Calculated properties

When BaCuAs (space group P-6m2, #187) (lattice parameters set to BaCuP values) is calculated with r2SCAN, the calculated bandgap energy is 0.00 eV. When Ni2TaAl3 (space group Cmmm, #65) is calculated with HSE06, the calculated bandgap energy is 0.00 eV. When InAl3N4 (space group P3m1, #156) (biaxial ε∥ = +0.8%, (0001) plane) is calculated with PET-MAD-S 1.6+D3(BJ) (machine-learned potential), the mean atomic volume is 11.7 Å3/atom. We ran MVS on CrWCl4F2 (space group P-1) and found that its calculated bandgap energy is 0.00 eV. We ran PET-OMat-S+D3(BJ) (machine-learned potential) on CuInI4 (space group I-4, #82) and found that its elastic tensor component C44 is 12.60 GPa, its VRH Poisson's ratio is 0.260, its longitudinal wave velocity of the polycrystalline aggregate is 2.166 km/s, its transverse wave speed cT in a polycrystalline solid is 1.234 km/s and its elastic-constant Debye temperature TD is 123.1 K. When CaScAu2Pb2 (space group P-3m1, #164) is calculated with LDA (remark: doubtful: it relaxed to a cell whose proportions differ from the given one's by over 8%), the near-Fermi-level density of states (DOS, window half-width ≈ 0.2 eV) is 0.551 states/eV per atom. We ran SevenNet-l3i5 (machine-learned potential) on TiCu3Ga4 (space group P4/mmm) (remark: without LO-TO splitting) and found that its highest Γ-point phonon frequency is 221 1/cm. We ran PBEsol on RuAl2 (space group I4/mmm, #139) and found that its mean atomic volume is 13.7 Å3/atom.